First-principles data

Crystal  Symmetry  Functional  DOS effective mass m_d* for holes [m0]  VB1–VB2 splitting at the VBM [eV]  Minimum splitting between the top two valence bands near the VBM [eV]  Mean valence-band hole mass parallel to the layers [m0]
AlGeSe  R-3m  r²SCAN  1.62  0.00  0.00  0.27
AgNO3·H2O  C2  r²SCAN  12.80  0.01  0.00  2.60